DFT results

Compound & Space group & System & Theory & Remark & Result \\
\hline
breaking of the Si-N bond of the SiN_x model cluster Si(NH$_2$)$_2$F-NHSiH$_3$ by the HF/H$_3$O⁺ pair in water & - & with 3 extra water molecules treated explicitly, 1 mol L⁻¹ preassembled etchant, via an associative pathway & DLPNO-CCSD(T)/CBS//B3LYP-D4 plus ωB97M-V/SMD solvation & this method missed its lab check & Gibbs free energy of the reactant complex relative to the separated reactants at 25 °C -13.4 kJ mol⁻¹; free energy of activation from the separated reactants to the first transition state at 25 °C (Si–F bond formation with 3 hydrogen transfers) -5.2 kJ mol⁻¹; relative Gibbs energy of intermediate 1 (adduct, 25 °C, separated reactants = 0) -105.4 kJ mol⁻¹; ΔG of TS2 vs. separated reactants (Si–O formation, 25 °C) -91.3 kJ mol⁻¹; relative free energy at 25 °C of the adduct formed as the second intermediate, with the sum of the isolated reactants set to zero -119.5 kJ mol⁻¹; Gibbs free energy change for forming the third intermediate (adduct) from the isolated reactants at 25 °C -96.7 kJ mol⁻¹ \\
[Pt(H$_2$O)$_4$]²⁺ + C$_3$H$_4$N$_2$ ⇌ [Pt(C$_3$H$_4$N$_2$)(H$_2$O)$_3$]²⁺ + H$_2$O in water & - & ligand, in any protonation state: pyrazole & LC-ωPBE-D3(BJ)/SMD//B3LYP-D4 with no outer waters & the same calculation in ωB97M-V/SMD missed its lab check; the method's mean absolute error on like measurements is 8.8 log units & log stability constant (log₁₀ K) at 25 °C 14.0 \\
gas-phase reaction W(NtBu)2(NMe2)2 + SiH4 → W(NtBu)2H(NMe2) + SiH3(NMe2) & - & - & ωB97M(2)//PBE0-D3(BJ) & not checked against measurements; a lower saddle may have been missed & enthalpy of activation, ΔH‡, at T = 298 K for a single step, with separated reactants as the zero of enthalpy 44.9 kJ mol⁻¹ \\
O at the Σ5 (210)[001] symmetric tilt grain boundary of Ir (fcc) & - & 1.21 solute atoms/nm² & DFT (r2SCAN) & this method missed its lab check & most negative segregation energy among the sites, from the most stable site in bulk Ir (negative = attractive) -1.36 eV \\
Zn(C$_2$H$_5$)$_2$F* fragmentation step giving Zn(C$_2$H$_5$)F* + C$_2$H$_5$* on an Ru(0001) slab & - & - & RPBE//rev-vdW-DF2 & this method puts whole depositions too far uphill & energy change of the surface reaction, each species adsorbed on its own -0.91 eV \\
SiO2 on Si0.75Ge0.25(001) strained to Si & - & Si dangling bond (backed by two Si and one Ge, a model of the Pb1 centre) near the interface, 1.0 Å into the Si0.75Ge0.25 from interface 1, total charge 0, reaction: Si• + HF → Si-F + H & hybrid DFT (HSE06) & one path at one site in one model; an end point may not be fully relaxed; the path dips below its start; not checked against measurements & E$_{FS}$ − E$_{IS}$ 0.67 eV \\
Co at the Σ5 (001) twist grain boundary in fcc Cu & - & substituting on the most compressed Cu site, one solute atom per 0.64 nm² & DFT (r2SCAN) & this method missed its lab check & E$_{seg}$ relative to a substitutional site in bulk Cu (negative if bound) 0.01 eV \\
(100)-oriented Si$_{0.5}$Ge$_{0.5}$ with a 2×1 surface whose dimer atoms each carry one Cl & - & etch step (*Ge)2SiCl2 + HCl(g) → (*Ge)SiCl3 + *GeH (HCl breaking the Si-Ge back bond; once the site has reacted with 1 HCl), reacting Si: initial d(Si-Cl) = 2.05, 2.07 Å, d(Si-Ge) = 2.40, 2.41 Å, 2.41 Å bond broken, 1.22 nm² supercell & RPBE//r2SCAN+rVV10 & r2SCAN+rVV10 missed its lab check on barriers; includes the strain of a crowded layer; one random arrangement of the alloy & activation energy from the adsorbed state 1.97 eV; E$_{TS}$ (relative to separated reactants) 2.05 eV; overall reaction barrier, taken as the greatest climb from any state to one after it 2.05 eV \\
the gas-phase dissociative electron attachment e⁻ + ScCl3(NCMe) → ScCl2(NCMe)⁻ (rearranged) + Cl & - & NCMe: acetonitrile & PBE0-D3(BJ)//ωB97X-D3(BJ) & not checked against measurements & thermodynamic threshold energy at 0 K 1.78 eV \\
gas-phase dissociative electron attachment e⁻ + SiEt(OMe)3 → SiEt(OMe)2⁻ + OCH3 & - & - & B2GP-PLYP-D3(BJ)//ωB97X-D3(BJ) & not checked against measurements & thermodynamic threshold energy at 0 K 4.16 eV \\
unsupported 6-cation-layer HfO$_2$ (001) slab cleaved from the monoclinic P21/c phase & - & NH$_3$ uptake: 1 per 26 Å² per face & r2SCAN+rVV10 & not checked against measurements & surface formation energy (mean of both faces, relative to the crystal and free NH3 at 0 K) 1.00 J/m2; energy with respect to the bulk monoclinic (P21/c) phase and isolated NH$_3$ at 0 K 274.9 meV per cation; mean NH$_3$ uptake energy per molecule, relative to the adsorbate-free film (negative if downhill) -1.697 eV \\
bare AlN(11-20) & - & neutral Ga atom on Al's site, 1.07 nm² surface cell & rev-vdW-DF2//r2SCAN+rVV10 & r2SCAN+rVV10 missed its lab check & segregation energy from the fifth atomic layer to the top atomic layer (negative if favourable) -0.34 eV; segregation energy from the fifth atomic layer to the second atomic layer (negative if favourable) 0.03 eV; segregation energy from the fifth atomic layer to the third atomic layer (negative if favourable) -0.03 eV; segregation energy from the fifth atomic layer to the fourth atomic layer (negative if favourable) 0.00 eV \\
low-density a-InGaZnO$_4$ (ρ = 4.75 g/cm³) & - & O atom (bonded to 1 In and 2 Zn; 2.84 Å from the defect) at interstitial H (charge -1; as H on metal; nearest metals Zn at 1.7 Å, In at 1.9 Å, In at 3.4 Å, Zn at 3.5 Å and Ga at 3.5 Å) & HSE06 on r2SCAN geometries & such values missed their lab check; a learned potential made the glass; usually not the lowest form at this charge; includes a lasting rearrangement of the glass & ¹⁷O quadrupole coupling constant (C_Q) 4.45 MHz \\
Sc$_2$Pt$_3$Si$_2$ (scandium platinum silicide) & Pbam & after r2SCAN structural relaxation, unit cell with c < a < b & hybrid DFT (HSE06) & - & specific Sharvin conductance, (001) plane 0.131 ×10¹⁵ S/m²; specific Sharvin conductance, (100) plane 0.0660 ×10¹⁵ S/m²; specific Sharvin conductance, (010) plane 0.0975 ×10¹⁵ S/m²; specific Sharvin conductance, (110) plane 0.0794 ×10¹⁵ S/m²; specific Sharvin conductance, (101) plane 0.117 ×10¹⁵ S/m²; specific Sharvin conductance, (011) plane 0.129 ×10¹⁵ S/m² \\
amorphous indium gallium zinc oxide with an atomic ratio of In:Ga:Zn = 2:1:2 & - & O atom (bonded to 2 In, 1 Ga and 1 Zn; 3.54 Å from the defect) at an O vacancy holding two H (charge +2; as one H on metal and a hydroxyl; the missing O was bonded to 2 In and 2 Zn; nearest metals In at 2.2 Å, In at 2.6 Å, Zn at 2.7 Å, Zn at 3.0 Å and In at 3.8 Å) & HSE06 on r2SCAN geometries & such values missed their lab check; a learned potential made the glass; the structure isn't a minimum in HSE06 & ¹⁷O quadrupole coupling constant (C_Q) -1.58 MHz \\
greenockite (cadmium sulfide) & - & point defect W$_{\mathrm{Cd}}$ & hybrid DFT (HSE06) & a further charge may be stable & minimum stable charge state 0.00 e \\
BN & F-43m & Fe on B's site, in its lowest form at each charge & DD-r2SCAN & not checked against measurements & isotropic elastic dipole in charge state 0 (positive for lattice expansion) 26.3 eV \\
decomposition of chemisorbed or physisorbed CH$_2$C(N)NH to surface-bound CH$_2$C(N)N and H on Ni/Si-terminated NiSi(111) & - & - & rev-vdW-DF2 & the surface itself rearranges & stretched N-H bond length in the TS geometry (bond breaking) 1.65 Å; rigid-slab imaginary frequency at the first-order saddle point, given as a positive number 990 1/cm; transition-state net Bader charge of the adsorbate -2.58 e; ZPVE correction to the forward barrier height -0.20 eV \\
gaseous AlHEt2 & - & name: diethylhydridoaluminium & r2SCAN-D4//ωB97X-D3(BJ) & - & IE_ad 8.24 eV \\
amorphous indium gallium zinc oxide with an atomic ratio of In:Ga:Zn = 2:2:1 & - & Ga atom (neighbours O at 1.84, 1.92, 1.95, 2.02 and 2.17 Å; nearest metal Zn at 3.08 Å; 2.49 Å from the defect) at interstitial H (charge +1; as a hydroxyl; nearest metals Ga at 2.5 Å, Zn at 2.6 Å, In at 2.8 Å, In at 2.8 Å and In at 3.0 Å) & LAK on r2SCAN geometries & such values missed their lab check; a learned potential made the glass; the sign means little, as η is near 1 & ⁷¹Ga quadrupole coupling C_Q (eQV_zz/h) -16.5 MHz; EFG asymmetry parameter η 0.98 \\
KCu$_4$S$_3$ (potassium copper sulfide) & P4/mmm & structure optimized with r2SCAN & LAK & - & specific Sharvin conductance, (001) plane 0.104 ×10¹⁵ S/m²; specific Sharvin conductance, (100) plane 0.312 ×10¹⁵ S/m²; specific Sharvin conductance, (110) plane 0.287 ×10¹⁵ S/m²; specific Sharvin conductance, (101) plane 0.297 ×10¹⁵ S/m²; specific Sharvin conductance, (111) plane 0.280 ×10¹⁵ S/m² \\
bare tungsten(110) & - & HfCl4 adsorbed on a full inhibitor layer of pyrrole (bound by pyrrole → C4H4N* + ½ H2; 4.7 per nm²), 1.48 nm² surface unit cell & r2SCAN+rVV10 & - & shortest distance from the molecule's Cl to an inhibitor's H 2.72 Å; height of the precursor's Hf relative to the undisturbed layer's topmost non-H atom 1.2 Å; Q$_{Bader}$(adsorbate) -0.02 e \\
Mg and Ti co-doped wurtzite AlN (16.7% and 16.7% of cation sites, respectively) & - & (0001) epitaxial film, +2% biaxial strain, alloy modeled by one Al$_{32}$Mg$_8$Ti$_8$N$_{48}$ SQS & DFT-PBEsol & the same calculation in HSE06 missed its lab check & computed E$_g$ (counting any defect levels) 1.53 eV \\
Si on the Ru site at the Σ3 (112)[1-10] symmetric tilt grain boundary of CsCl-type RuAl & - & 1.15 solute atoms/nm² & RPBE & not checked against measurements & segregation energy at the most favorable site relative to the corresponding bulk RuAl site, negative if segregating -0.83 eV \\